Calculated properties

At the hybrid DFT (HSE06) level, a boron atom occupying a hafnium lattice site in monoclinic hafnium oxide [P2₁/c] (charge +3, B relaxed off the site, like an interstitial beside a vacancy) shows a distance r(B–O) to the 7th nearest O (counting atoms neighbouring B or its site before relaxation) of 3.28 Å and a stretching constant k(B–O) for the 7th nearest O among atoms neighboring B or its starting site of -0.7 eV/Å².